Relaxed structures from a DFT study of Ir on Al's site at the 1/2⟨110⟩ 60° dislocation in Al (Fm-3m)

They can include metastable forms and reference structures, such as a clean host or a free molecule. Learned potentials proposed many of the starting structures, and made any amorphous part.

The defect in the dipole's cell (Al629Ir), relaxed in PBEsol with the first 423 atoms held:
630
Lattice="43.3893 0 -0.7098 1.2841 27.7781 0.7352 0 0 8.5178" pbc="T T T"
Al 25.912 0.876 -0.267
Al 20.826 1.059 -0.305
Al 42.283 10.453 -0.291
Al 39.009 12.646 -0.262
Al 30.989 0.85 -0.162
Al 27.617 3.15 -0.191
Al 22.583 3.271 -0.233
Al 24.313 5.518 -0.17
Al 40.767 8.048 -0.192
Al 37.442 10.248 -0.186
Al 36.067 0.99 -0.058
Al 32.639 3.179 -0.118
Al 37.671 3.33 -0.068
Al 29.294 5.449 -0.14
Al 34.268 5.519 -0.109
Al 39.254 5.678 -0.104
Al 35.867 7.873 -0.133
Al 41.154 1.187 -0.003
Al 42.734 3.523 -0.03
Al 2.209 8.272 0.344
Al 3.698 10.674 0.251
Al 0.896 5.864 0.652
Al 35.736 26.431 0.666
Al 2.873 1.386 0.794
Al 4.491 3.717 0.83
Al 39.265 24.295 0.781
Al 44.328 24.488 0.819
Al 40.845 26.63 0.753
Al 41.233 19.77 0.943
Al 42.745 22.14 0.854
Al 8.019 1.49 0.991
Al 42.991 15.171 1.014
Al 39.718 17.365 1.043
Al 23.372 0.953 1.127
Al 18.273 1.177 1.109
Al 13.153 1.408 1.09
Al 9.747 3.768 1.118
Al 6.125 5.994 1.135
Al 41.42 12.756 1.096
Al 28.449 0.841 1.194
Al 25.104 3.194 1.203
Al 20.053 3.373 1.179
Al 14.944 3.61 1.175
Al 21.814 5.596 1.242
Al 43.195 8.152 1.166
Al 39.868 10.345 1.187
Al 33.527 0.907 1.316
Al 30.129 3.143 1.265
Al 35.153 3.246 1.332
Al 26.805 5.466 1.262
Al 31.78 5.468 1.298
Al 36.758 5.592 1.316
Al 16.768 5.804 1.251
Al 41.759 5.77 1.322
Al 11.492 6.012 1.274
Al 18.676 8.045 1.302
Al 38.322 7.954 1.264
Al 13.914 8.303 1.338
Al 38.609 1.086 1.392
Al 40.196 3.424 1.367
Al 9.278 8.399 1.398
Al 15.6 10.571 1.396
Al 10.841 10.766 1.463
Al 12.485 13.056 1.479
Al 14.131 15.335 1.505
Al 9.285 15.421 1.545
Al 15.8 17.611 1.541
Al 2.543 26.828 1.519
Al 4.59 8.361 1.597
Al 6.091 10.733 1.584
Al 7.673 13.087 1.55
Al 4.438 15.35 1.617
Al 1.169 17.57 1.647
Al 6.042 17.709 1.586
Al 10.927 17.733 1.557
Al 2.744 19.945 1.594
Al 12.593 20.028 1.586
Al 7.667 20.05 1.58
Al 4.342 22.299 1.57
Al 14.298 22.302 1.631
Al 9.317 22.37 1.6
Al 5.97 24.639 1.578
Al 7.621 26.969 1.622
Al 2.851 12.971 1.67
Al 16.026 24.549 1.694
Al 10.992 24.67 1.651
Al 12.698 26.944 1.728
Al 1.298 10.569 1.763
Al 17.784 26.762 1.766
Al 1.9 3.621 2.147
Al 38.295 26.529 2.14
Al 0.314 1.288 2.159
Al 3.465 5.945 2.217
Al 36.709 24.197 2.152
Al 41.802 24.394 2.223
Al 43.389 26.731 2.198
Al 5.437 1.463 2.298
Al 43.678 19.864 2.326
Al 40.24 22.048 2.268
Al 7.12 3.751 2.441
Al 43.83 12.869 2.449
Al 42.132 17.473 2.403
Al 20.826 1.059 2.534
Al 15.714 1.298 2.523
Al 10.59 1.477 2.476
Al 42.283 10.453 2.548
Al 40.58 15.061 2.495
Al 25.912 0.876 2.572
Al 27.617 3.15 2.649
Al 22.583 3.271 2.606
Al 17.508 3.488 2.596
Al 12.357 3.721 2.583
Al 40.767 8.048 2.648
Al 39.009 12.646 2.577
Al 30.989 0.85 2.677
Al 32.639 3.179 2.722
Al 29.294 5.449 2.7
Al 24.312 5.518 2.669
Al 34.268 5.519 2.73
Al 19.304 5.694 2.663
Al 39.254 5.678 2.736
Al 14.176 5.92 2.684
Al 8.78 6.023 2.666
Al 35.867 7.873 2.706
Al 16.274 8.166 2.736
Al 37.442 10.248 2.653
Al 36.067 0.99 2.781
Al 41.154 1.187 2.837
Al 37.671 3.33 2.771
Al 42.734 3.523 2.809
Al 11.592 8.408 2.785
Al 17.988 10.436 2.791
Al 13.221 10.698 2.846
Al 6.946 8.365 2.88
Al 8.466 10.761 2.934
Al 14.886 12.964 2.875
Al 10.078 13.096 2.929
Al 16.541 15.235 2.907
Al 11.711 15.399 2.942
Al 5.264 13.044 3.023
Al 6.861 15.402 2.995
Al 3.602 17.651 3.031
Al 8.484 17.739 2.988
Al 13.367 17.689 2.969
Al 5.204 20.01 3.003
Al 15.051 19.967 3.008
Al 10.131 20.057 3.002
Al 1.852 22.226 2.984
Al 6.83 22.35 3.002
Al 11.806 22.353 3.037
Al 3.457 24.572 2.968
Al 8.481 24.676 3.034
Al 5.082 26.911 2.983
Al 3.698 10.674 3.091
Al 2.017 15.271 3.087
Al 16.796 22.224 3.058
Al 18.557 24.448 3.121
Al 13.506 24.626 3.097
Al 10.161 26.978 3.105
Al 2.209 8.272 3.184
Al 20.337 26.644 3.191
Al 15.237 26.868 3.173
Al 0.896 5.864 3.491
Al 35.736 26.431 3.505
Al 2.873 1.386 3.633
Al 39.265 24.295 3.62
Al 40.845 26.63 3.592
Al 4.491 3.717 3.669
Al 42.745 22.14 3.694
Al 44.328 24.488 3.658
Al 8.019 1.49 3.83
Al 41.233 19.77 3.782
Al 18.273 1.177 3.948
Al 13.153 1.408 3.929
Al 41.42 12.756 3.935
Al 42.991 15.171 3.853
Al 39.718 17.365 3.882
Al 28.449 0.841 4.033
Al 23.372 0.953 3.966
Al 25.104 3.194 4.042
Al 20.053 3.373 4.018
Al 14.944 3.61 4.014
Al 9.747 3.768 3.958
Al 6.125 5.994 3.974
Al 43.195 8.152 4.005
Al 39.868 10.345 4.027
Al 30.129 3.143 4.105
Al 26.805 5.466 4.102
Al 31.78 5.468 4.137
Al 21.814 5.596 4.082
Al 16.768 5.804 4.09
Al 11.492 6.012 4.114
Al 18.676 8.045 4.142
Al 38.322 7.954 4.104
Al 33.527 0.907 4.155
Al 38.609 1.086 4.231
Al 35.153 3.246 4.171
Al 40.196 3.424 4.206
Al 36.758 5.592 4.155
Al 41.759 5.77 4.161
Al 13.914 8.303 4.177
Al 9.278 8.399 4.238
Al 15.6 10.571 4.235
Al 10.841 10.766 4.302
Al 12.485 13.056 4.318
Al 14.131 15.335 4.344
Al 4.59 8.361 4.436
Al 6.091 10.733 4.423
Al 7.673 13.087 4.389
Al 9.285 15.421 4.384
Al 15.8 17.611 4.38
Al 6.042 17.709 4.425
Al 10.927 17.733 4.397
Al 2.744 19.945 4.433
Al 12.593 20.028 4.425
Al 7.667 20.05 4.419
Al 4.342 22.299 4.409
Al 9.317 22.37 4.44
Al 5.97 24.639 4.417
Al 2.543 26.828 4.358
Al 2.851 12.971 4.509
Al 4.438 15.35 4.456
Al 1.169 17.57 4.487
Al 14.298 22.302 4.47
Al 16.026 24.549 4.533
Al 10.992 24.67 4.49
Al 7.621 26.969 4.461
Al 1.298 10.569 4.602
Al 17.784 26.762 4.605
Al 12.698 26.944 4.567
Al 0.314 1.288 4.998
Al 1.9 3.621 4.986
Al 36.709 24.197 4.991
Al 38.295 26.529 4.98
Al 43.389 26.731 5.037
Al 5.437 1.463 5.137
Al 3.465 5.945 5.056
Al 40.24 22.048 5.107
Al 41.802 24.394 5.062
Al 42.132 17.473 5.243
Al 43.678 19.864 5.165
Al 10.59 1.477 5.316
Al 7.12 3.751 5.281
Al 43.83 12.869 5.289
Al 40.58 15.061 5.334
Al 25.912 0.876 5.411
Al 20.826 1.059 5.374
Al 15.714 1.298 5.362
Al 22.583 3.271 5.445
Al 17.508 3.488 5.436
Al 12.357 3.721 5.422
Al 42.283 10.453 5.387
Al 39.009 12.646 5.417
Al 30.989 0.85 5.516
Al 27.617 3.15 5.488
Al 29.294 5.449 5.539
Al 24.312 5.518 5.508
Al 19.304 5.694 5.502
Al 14.176 5.92 5.523
Al 8.78 6.023 5.506
Al 35.867 7.873 5.545
Al 40.767 8.048 5.487
Al 37.442 10.248 5.493
Al 36.067 0.99 5.62
Al 32.639 3.179 5.561
Al 37.671 3.33 5.61
Al 42.734 3.523 5.648
Al 34.268 5.519 5.57
Al 39.254 5.678 5.575
Al 16.274 8.166 5.576
Al 11.592 8.408 5.624
Al 17.988 10.436 5.63
Al 41.154 1.187 5.676
Al 6.946 8.365 5.72
Al 13.221 10.698 5.685
Al 14.886 12.964 5.714
Al 16.541 15.235 5.746
Al 8.466 10.761 5.773
Al 10.078 13.096 5.768
Al 6.861 15.402 5.835
Al 11.711 15.399 5.781
Al 8.484 17.739 5.827
Al 13.367 17.689 5.809
Al 5.204 20.01 5.842
Al 15.051 19.967 5.847
Al 10.131 20.057 5.841
Al 1.852 22.226 5.823
Al 6.83 22.35 5.841
Al 3.457 24.572 5.807
Al 5.082 26.911 5.823
Al 3.698 10.674 5.93
Al 5.264 13.044 5.863
Al 2.017 15.271 5.926
Al 3.602 17.651 5.871
Al 16.796 22.224 5.897
Al 11.806 22.353 5.877
Al 13.506 24.626 5.936
Al 8.481 24.676 5.873
Al 10.161 26.978 5.945
Al 2.209 8.272 6.023
Al 18.557 24.448 5.96
Al 20.337 26.644 6.031
Al 15.237 26.868 6.012
Al 0.896 5.864 6.33
Al 35.736 26.431 6.344
Al 40.845 26.63 6.432
Al 2.873 1.386 6.472
Al 4.491 3.717 6.508
Al 42.745 22.14 6.533
Al 39.265 24.295 6.459
Al 44.328 24.488 6.497
Al 41.233 19.77 6.622
Al 8.019 1.49 6.669
Al 42.991 15.171 6.692
Al 39.718 17.365 6.722
Al 23.372 0.953 6.806
Al 18.273 1.177 6.787
Al 13.153 1.408 6.769
Al 9.747 3.768 6.797
Al 6.125 5.994 6.814
Al 43.195 8.152 6.845
Al 41.42 12.756 6.775
Al 28.449 0.841 6.873
Al 30.129 3.143 6.944
Al 25.104 3.194 6.882
Al 20.053 3.373 6.858
Al 14.944 3.61 6.853
Al 26.805 5.466 6.941
Al 21.814 5.596 6.921
Al 16.768 5.804 6.929
Al 38.322 7.954 6.943
Al 39.868 10.345 6.866
Al 33.527 0.907 6.995
Al 35.153 3.246 7.01
Al 40.196 3.424 7.046
Al 31.78 5.468 6.976
Al 36.758 5.592 6.995
Al 41.759 5.77 7
Al 11.493 6.012 6.953
Al 18.676 8.045 6.981
Al 13.914 8.303 7.016
Al 38.609 1.086 7.071
Al 9.278 8.399 7.077
Al 15.6 10.571 7.074
Al 10.841 10.766 7.142
Al 7.673 13.087 7.228
Al 12.485 13.056 7.157
Al 14.131 15.335 7.183
Al 9.285 15.421 7.223
Al 15.8 17.611 7.219
Al 10.927 17.733 7.236
Al 4.342 22.299 7.248
Al 2.543 26.828 7.197
Al 4.59 8.361 7.275
Al 6.091 10.733 7.262
Al 2.851 12.971 7.348
Al 4.438 15.35 7.295
Al 1.169 17.57 7.326
Al 6.042 17.709 7.265
Al 2.744 19.945 7.273
Al 12.593 20.028 7.264
Al 7.667 20.05 7.258
Al 14.298 22.302 7.31
Al 9.317 22.37 7.279
Al 5.97 24.639 7.256
Al 10.992 24.67 7.33
Al 7.621 26.969 7.301
Al 1.298 10.569 7.442
Al 16.026 24.549 7.372
Al 17.784 26.762 7.445
Al 12.698 26.944 7.406
Al 0.314 1.288 7.838
Al 1.9 3.621 7.826
Al 36.709 24.197 7.831
Al 38.295 26.529 7.819
Al 3.465 5.945 7.895
Al 40.24 22.048 7.947
Al 41.802 24.394 7.901
Al 43.389 26.731 7.876
Al 5.437 1.463 7.977
Al 43.678 19.864 8.005
Al 7.12 3.751 8.12
Al 43.83 12.869 8.128
Al 42.132 17.473 8.082
Al 15.714 1.298 8.202
Al 10.59 1.477 8.155
Al 40.58 15.061 8.174
Al 17.508 3.488 8.275
Al 12.357 3.721 8.262
Al 19.304 5.694 8.341
Al 8.78 6.023 8.345
Al 14.176 5.92 8.362
Al 16.274 8.166 8.415
Al 11.592 8.408 8.464
Al 17.988 10.436 8.47
Al 13.221 10.698 8.524
Al 6.946 8.365 8.559
Al 8.466 10.761 8.613
Al 14.886 12.964 8.553
Al 10.078 13.096 8.607
Al 16.541 15.235 8.586
Al 11.711 15.399 8.621
Al 13.367 17.689 8.648
Al 3.457 24.572 8.647
Al 5.264 13.044 8.702
Al 6.861 15.402 8.674
Al 3.602 17.651 8.71
Al 8.484 17.739 8.667
Al 5.204 20.01 8.681
Al 15.051 19.967 8.687
Al 10.131 20.057 8.68
Al 1.852 22.226 8.663
Al 16.796 22.224 8.737
Al 6.83 22.35 8.681
Al 11.806 22.353 8.716
Al 8.481 24.676 8.713
Al 5.082 26.911 8.662
Al 2.017 15.271 8.766
Al 18.557 24.448 8.8
Al 13.506 24.626 8.776
Al 10.161 26.978 8.784
Al 20.337 26.644 8.87
Al 15.237 26.868 8.852
Al 34.18 12.463 -0.157
Al 26.021 7.793 -0.127
Al 30.944 7.767 -0.12
Al 21.111 7.944 -0.125
Al 27.686 10.105 -0.099
Al 32.567 10.11 -0.126
Al 22.818 10.22 -0.08
Al 29.325 12.426 -0.086
Al 30.977 14.697 -0.096
Al 24.489 12.495 -0.046
Al 26.163 14.814 -0.025
Al 29.307 19.351 0.057
Al 27.121 21.748 0.184
Al 28.85 24.039 0.35
Al 23.669 24.213 0.285
Al 32.47 21.809 0.368
Al 25.46 26.411 0.375
Al 30.586 26.322 0.482
Al 34.117 24.096 0.642
Al 37.714 21.954 0.811
Al 38.17 14.951 1.14
Al 36.388 19.552 1.107
Al 36.595 12.549 1.212
Al 34.901 17.148 1.206
Al 28.478 7.762 1.295
Al 33.406 7.808 1.297
Al 23.563 7.859 1.29
Al 25.253 10.138 1.329
Al 30.124 10.082 1.308
Al 35.008 10.166 1.268
Al 31.757 12.41 1.304
Al 28.528 14.764 1.336
Al 33.357 14.765 1.277
Al 30.097 17.035 1.324
Al 20.395 10.321 1.352
Al 26.909 12.457 1.351
Al 22.075 12.598 1.391
Al 17.28 12.839 1.433
Al 23.757 14.874 1.417
Al 25.448 17.121 1.399
Al 31.626 19.421 1.413
Al 18.943 15.113 1.465
Al 20.637 17.386 1.505
Al 27.034 19.346 1.475
Al 22.346 19.663 1.565
Al 17.505 19.88 1.587
Al 29.821 21.793 1.644
Al 24.42 21.908 1.624
Al 19.305 22.125 1.639
Al 26.261 24.089 1.718
Al 21.103 24.335 1.705
Al 28.021 26.343 1.827
Al 22.898 26.523 1.779
Al 31.486 24.059 1.886
Al 33.17 26.355 2.007
Al 35.146 21.871 2.099
Al 38.8 19.665 2.42
Al 37.307 17.252 2.534
Al 35.757 14.852 2.632
Al 26.018 7.792 2.715
Al 30.941 7.772 2.72
Al 21.111 7.942 2.713
Al 27.685 10.088 2.737
Al 32.566 10.11 2.715
Al 29.328 12.402 2.749
Al 34.174 12.466 2.681
Al 30.916 14.743 2.735
Al 32.5 17.076 2.708
Al 34.002 19.453 2.689
Al 22.815 10.214 2.758
Al 24.483 12.486 2.791
Al 19.673 12.71 2.832
Al 26.123 14.751 2.83
Al 27.775 17.039 2.76
Al 21.338 14.987 2.861
Al 23.032 17.258 2.897
Al 18.227 17.507 2.946
Al 29.319 19.433 2.905
Al 24.73 19.502 2.952
Al 19.944 19.774 3.001
Al 27.09 21.778 3.03
Al 21.84 22.019 3.048
Al 23.67 24.209 3.129
Al 32.496 21.824 3.209
Al 28.851 24.045 3.189
Al 25.463 26.406 3.214
Al 30.589 26.323 3.319
Al 34.121 24.102 3.48
Al 37.71 21.952 3.651
Al 36.389 19.548 3.948
Al 38.17 14.951 3.981
Al 34.899 17.144 4.045
Al 28.48 7.767 4.137
Al 33.406 7.809 4.136
Al 23.56 7.854 4.131
Al 30.124 10.087 4.149
Al 35.009 10.167 4.107
Al 31.75 12.425 4.141
Al 36.593 12.548 4.05
Al 33.337 14.77 4.113
Al 25.248 10.135 4.169
Al 20.393 10.316 4.192
Al 26.908 12.416 4.195
Al 22.073 12.591 4.232
Al 28.521 14.745 4.208
Al 30.101 17.068 4.204
Al 31.657 19.44 4.247
Al 17.283 12.841 4.272
Al 23.723 14.86 4.259
Al 18.947 15.117 4.306
Al 25.424 17.108 4.28
Al 20.64 17.388 4.345
Al 27.03 19.361 4.354
Al 22.36 19.664 4.406
Al 17.506 19.88 4.425
Al 29.828 21.803 4.483
Al 24.422 21.887 4.462
Al 19.305 22.126 4.479
Al 21.103 24.334 4.544
Al 26.257 24.079 4.563
Al 22.897 26.524 4.617
Al 31.497 24.062 4.727
Al 28.018 26.335 4.667
Al 33.172 26.356 4.847
Al 35.145 21.873 4.938
Al 38.799 19.665 5.26
Al 37.307 17.251 5.374
Al 34.174 12.468 5.521
Al 35.757 14.851 5.465
Al 32.504 17.076 5.55
Al 34.01 19.455 5.534
Al 26.018 7.791 5.552
Al 30.941 7.771 5.558
Al 21.11 7.942 5.553
Al 27.685 10.086 5.583
Al 32.567 10.11 5.55
Al 22.814 10.214 5.6
Al 29.329 12.4 5.593
Al 24.481 12.483 5.634
Al 26.121 14.744 5.635
Al 30.913 14.75 5.6
Al 19.674 12.711 5.671
Al 21.339 14.988 5.709
Al 27.763 17.042 5.724
Al 23.029 17.258 5.742
Al 29.327 19.436 5.716
Al 18.227 17.507 5.786
Al 24.729 19.507 5.826
Al 19.944 19.772 5.836
Al 27.099 21.771 5.882
Al 21.837 22.021 5.891
Al 28.86 24.042 6.031
Al 23.67 24.212 5.962
Al 32.489 21.812 6.051
Al 25.462 26.406 6.054
Al 30.59 26.322 6.159
Al 34.118 24.1 6.321
Al 37.713 21.955 6.492
Al 38.17 14.952 6.818
Al 36.395 19.55 6.79
Al 35.007 10.167 6.946
Al 36.595 12.55 6.89
Al 33.354 14.768 6.95
Al 34.904 17.147 6.886
Al 28.478 7.762 6.977
Al 33.407 7.809 6.975
Al 23.564 7.858 6.971
Al 25.254 10.136 7.009
Al 30.123 10.08 6.991
Al 20.396 10.321 7.032
Al 31.756 12.411 6.979
Al 26.909 12.454 7.04
Al 22.076 12.598 7.073
Al 17.28 12.839 7.111
Al 28.529 14.763 7.078
Al 23.757 14.871 7.103
Al 18.944 15.113 7.148
Al 30.095 17.05 7.078
Al 31.632 19.423 7.089
Al 25.434 17.115 7.153
Al 20.637 17.386 7.188
Al 27.037 19.322 7.229
Al 22.344 19.664 7.242
Al 17.504 19.88 7.265
Al 29.813 21.776 7.336
Al 24.415 21.917 7.297
Al 19.304 22.125 7.317
Al 26.266 24.084 7.404
Al 21.102 24.337 7.384
Al 28.021 26.343 7.507
Al 22.897 26.523 7.457
Al 31.482 24.055 7.561
Al 33.167 26.351 7.687
Al 35.133 21.864 7.779
Al 38.803 19.666 8.101
Al 37.31 17.252 8.213
Al 35.759 14.851 8.307
Al 32.492 17.064 8.39
Al 33.988 19.444 8.371
Al 19.674 12.715 8.51
Al 21.356 14.993 8.545
Ir 27.776 16.979 8.475
Al 23.048 17.267 8.579
Al 18.223 17.508 8.626
Al 24.693 19.562 8.645
Al 19.943 19.774 8.677
Al 21.833 22.023 8.727
